Simulation summary

Formula & Symmetry & System & Functional & Remark & Result & lab value \\
\hline
AgGa2S3I & Cm & P substituting for S (next to 2 Ag and 2 Ga), 1 in 15 & LDA & - & net spin moment of the cell 1 μB; largest spin moment on one atom 0.475 μB & - \\
orthorhombic RbLi2F3(100) slab & Immm & 3.8 Å film & r²SCAN & - & calculated band gap 6.65 eV & - \\
In3Se4 & C2/m & - & optB88-vdW & - & density of states within about 0.4 eV of the Fermi level 0.178 states/eV per atom & - \\
ε-Ti2N & P42/mnm & K substituting for Ti, 1 in 16 & GGA-PBEsol & - & density of states within about 0.4 eV of the Fermi level 0.624 states/eV per atom & - \\
PdSnSe$_3$ & C2/m & Pd-site Ga (Ga$_{Pd}$), 1 in every 6 substituted & r²SCAN & - & net spin moment of the cell 0.990 μB; largest spin moment on one atom 0.199 μB & - \\
Nb$_3$MoCo$_2$Cu$_2$ & P4mm & - & PBEsol+DMFT & - & largest lasting moment of a d shell in the paramagnet 0.336 μB; largest instantaneous moment of a d shell 1.780 μB; mass enhancement of the quasiparticles 1.348 & - \\
ordered Hf$_{0.5}$Zr$_{0.5}$NbSi & I4mm & Si-site Ge (Ge$_{Si}$) (next to 4 Hf, 4 Nb and 1 Zr), 1 in every 10 substituted & HSE06 & - & substitution energy 0.14 eV & - \\
ordered Ga$_{0.375}$Al$_{0.625}$As & Cm & neutral Al vacancy (V$_{Al}$) (site 4 of 4), 32-atom simulation cell & r²SCAN & - & mean outward shift of the defect site's first shell of neighbours -0.072 Å; largest shift of a host atom 0.094 Å & - \\
Tl$_2$MnSnCl$_6$ & R$\bar{3}$ & - & GGA-PBEsol & not the ground state & lowest optical phonon at the zone centre (negative if imaginary) 29.73 cm⁻¹ & - \\
kusachiite (Bi$_2$CuO$_4$) & - & Cu-site Pt (Pt$_{Cu}$), 1 in every 4 substituted & PBE0 & not the ground state & calculated widest gap near the Fermi level 3.061 eV; calculated gap between filled and empty levels 3.061 eV; net spin moment of the cell 3 μB; largest spin moment on one atom 0.739 μB & undoped Bi2CuO4 (P4/ncc): band gap = 1.7 eV \\
ordered Hg$_{0.6}$Zn$_{0.4}$Te(1 0 0) & C2 & slab thickness = 10.0 Å & vdW-DF3-opt2 & - & ionization potential 5.41 eV & - \\
Nb$_5$B$_2$As & Fmmm & neutral interstitial N (N$_{i}$), 32 atoms per supercell, pure elements as reference & HSE06 & doubtful: it includes the strain energy of another functional's geometry & formation energy -0.06 eV & - \\
In$_2$GaAs$_3$(1 0 0) & Cmc2$_1$ & slab thickness = 12.3 Å & r²SCAN & - & ionization potential 5.16 eV & - \\
Cs$_2$MnBr$_6$(1 1 1) & Fm$\bar{3}$m & slab thickness = 12.2 Å & GGA-PBEsol & - & ionization potential 5.91 eV & - \\
Hf2B3 & Cmcm & Ga substituting for B (site 3 of 3), 1 in 30 & HISS & - & density of states within about 0.4 eV of the Fermi level 0.175 states/eV per atom & - \\
TiSiGe(0 1 0) & Fdd2 & slab thickness = 10.8 Å & r²SCAN & - & mean distance to the nearest neighbour 2.575 Å; distance between the film's outermost nuclei 8.901 Å; shortest distance between two atoms 2.545 Å & - \\
TiS & P6$_3$/mmc & Ti-site Ta (Ta$_{Ti}$), 1 in every 18 substituted & mBEEF & doubtful: it includes the strain energy of another functional's geometry & substitution energy 1.48 eV & - \\
KMnF$_4$(0 1 0) & P2$_1$/c & slab thickness = 3.8 Å & PBEsol+U & - & largest spin moment on one atom 3.791 μB & - \\
BaSc$_2$S$_3$(11$\bar{2}$0) & P$\bar{3}$m1 & slab thickness = 9.5 Å & HSE06 & - & density of states within about 0.2 eV of the Fermi level 0.354 states/eV per atom & - \\
scheelite CaWO$_4$ & - & Ca-site Ru (Ru$_{Ca}$), 1 in every 8 substituted & HISS & - & calculated widest gap near the Fermi level 3.975 eV; calculated gap between filled and empty levels 3.975 eV; net spin moment of the cell 4 μB; largest spin moment on one atom 3.344 μB & - \\
Ti$_3$AsSe$_3$ & P6$_3$/m & - & HSEsol & - & density of states within about 0.4 eV of the Fermi level 0.495 states/eV per atom & - \\
Pt$_5$NiCu$_4$ & P4/mmm & - & GGA-PBEsol & - & density of states within about 0.2 eV of the Fermi level 0.995 states/eV per atom; spin polarisation near the Fermi level -20.78 %; shear modulus (Hill average) 75.88 GPa; Young's modulus (Hill average) 205.2 GPa; elastic constant C11 361.7 GPa; elastic constant C12 156.9 GPa & - \\
ordered MgSn$_{1.5}$Ge$_{0.5}$O$_3$ & Cm & - & r²SCAN & - & mean electron effective mass 0.56 electron masses & - \\
NiB(1 1 0) & I4$_1$/amd & slab thickness = 4.1 Å & LDA & doubtful: it includes the strain energy of another functional's geometry & surface energy 2.13 J/m² & - \\